formula	space group	method	remark	result
RbAl2F7	P2/m	r2SCAN meta-GGA	-	CBM effective mass 0.56 m₀
Pd3Bi	Pmma	r2SCAN meta-GGA	-	distance between the nearest palladium and bismuth atoms 2.85 Å; Pd–Pd nearest-neighbor distance 2.85 Å
ordered CaMg$_{1.5}$Cd$_{0.5}$	P6$_3$/mmc, hexagonal	r2SCAN meta-GGA	-	bandwidth of hyperbolic dispersion 0.00 eV; mean ε2 over 800–2500 nm (interband only, no Drude term) 44
Ca$_2$PdZn$_{16}$	R3m, rhombohedral	r2SCAN meta-GGA	-	maximum ρλ over the transport axes 19.5 ×10⁻¹⁶ Ω m²
Au$_2$AlSn	R$\bar{3}$m, rhombohedral	r2SCAN meta-GGA	-	imaginary dielectric function ε$_2$ (interband only) at 0.5 eV 78; imaginary dielectric function ε$_2$ (interband only) at 0.75 eV 56; imaginary dielectric function ε$_2$ (interband only) at 1 eV 45; imaginary dielectric function ε$_2$ (interband only) at 1.25 eV 37; imaginary dielectric function ε$_2$ (interband only) at 1.5 eV 32; imaginary dielectric function ε$_2$ (interband only) at 2 eV 25
Cs$_3$Ag$_2$CuF$_9$	P$\bar{3}$m1, trigonal	HSE06 hybrid DFT	-	computed energy gap 0.0 eV
K$_6$ZnS$_4$	P6$_3$mc, hexagonal	r2SCAN+rVV10 shifted to the HSE06 gap	-	long-wavelength limit of the optical refractive index n$_∞$ 1.88; high-frequency dielectric constant 3.53; refractive index at 589 nm 1.96; zero-frequency electronic birefringence Δn(0) 0.007; birefringence value (Δn) at λ = 589 nm 0.010; Abbe number 14
K$_3$Tl$_3$ZrO$_8$	R$\bar{3}$m, rhombohedral	r2SCAN meta-GGA	-	m$_h$* (ab plane) 1.6 m₀; m$_h$* (∥ c) 5.6 m₀
Pd$_5$Pt$_5$Al$_2$	C2/m, monoclinic	r2SCAN meta-GGA	metallic, and in good metals electrons carry most of the heat	ratio of bulk modulus to shear modulus 3.29; longitudinal sound velocity 4.52 km s⁻¹; transverse sound velocity 2.10 km s⁻¹; average sound speed v$_{avg}$ 2.37 km s⁻¹; Debye temperature (Θ$_D$) 287 K; κ$_{min}$ 0.81 W/(m K)
Mg$_2$Au$_4$Al$_3$	Cmce, orthorhombic	r2SCAN meta-GGA	-	DOS at E$_F$ 0.29 per eV per atom
Ca2Ag6Al3	R-3c	r2SCAN meta-GGA	-	ħω_p (intraband, unscreened) 3.46 eV; minimum unscreened plasma energy over polarizations 3.40 eV; ħω of the lowest plasmon 9.32 eV; −ε$_1$/ε$_2$ at 633 nm 0.74; solar absorptance at zero transmittance 32 %; light transmittance τ$_v$ of a 10 nm layer 30 %
sodium aluminum molybdate (NaAlMo$_2$O$_8$)	C2/c, monoclinic	r2SCAN+SOC	-	hole-band spin splitting 0.00 meV; linear-in-k valence-band spin-splitting parameter 0.00 eV Å; conduction-band spin splitting 0.00 meV; k-linear conduction-band spin-splitting coefficient 0.00 eV Å